formula	symmetry	system	theory	remark	result
In2Cu17	R-3m	point defect Li_Cu (14-fold site), site fraction 1/34	HSE06 hybrid DFT	-	substitutional energy -0.5 eV
ZrHfY4O10	P-1	-	r2SCAN meta-GGA	-	cell length a 5.500 angstrom; lattice parameter b 6.493 angstrom; lattice constant c 7.647 angstrom
rhombohedral graphite (C)	R-3m	point defect P_C, site fraction 1/50	PET-OMat-S (machine-learned potential)	doubtful: it includes the strain energy of another functional's geometry	substitutional energy 3.0 eV
CdPb5Se3Te3	P3m1	point defect Sb_Te (site 3 of 3), site fraction 1/12	EV93	-	theoretical widest band gap in the vicinity of the Fermi level 0.813 eV; theoretical highest occupied to lowest unoccupied eigenvalue gap 0.000 eV